## rhombohedral Al6N5As (#146), +1% (0001) biaxial strain
HSE06 results
computed band-gap energy: 3.11 eV

## orthorhombic TiTaPt2AlCu3 (#25)
HSE06 results
computed band-gap energy: 0.00 eV

## tetragonal Sr3Al2O6 (#139), +2.4% (100) biaxial strain
r2SCAN results
computed band-gap energy: 2.45 eV
lab value: unstrained Sr3Al2O6 (Pa-3): band gap = 6.3 eV

## rhombohedral Ti2HfVN4 (#160)
v2-sregTM results
computed band-gap energy: 0.00 eV

## orthorhombic SO2 (#41), P = 1 GPa
evGW0@r2SCAN results
computed band-gap energy: 6.86 eV

## tetragonal ordered Sn0.25Ge0.5Si0.25Te2 (#81)
PBE0-1/3 results
computed band-gap energy: 1.74 eV

## trigonal CaZn2O3 (#156)
HSE06@PBE results
computed band-gap energy: 2.94 eV

## trigonal Hf3PtS7Se (#156)
HSE06+D3(BJ) results
computed band-gap energy: 1.01 eV